DFT results

With PBEsol, we obtain for InAlBSb3 (Cm) an E<sub>form</sub> of 0.18 eV atom⁻¹. Calculations on Mn<sub>2</sub>SrF<sub>6</sub> (P-31m, #162) with optB88-vdW (remark: doubtful: it includes the strain energy of another functional's geometry) yield an E<sub>form</sub> of -3.15 eV atom⁻¹.